DFT results

formula, space group, theory, result
SrTiN2, P4/nmm, r2SCAN+rVV10, mean atomic volume 14.4 Å^3/atom
K8OF3, R-3m, r2SCAN+rVV10, net magnetization 0.00 μB/atom
double perovskite Cs2AgAuCl6, I4/mmm, HSE06, computed band gap 1.03 eV
indium(I) tetrafluoroborate, F-43m, HSE06, computed band gap 5.37 eV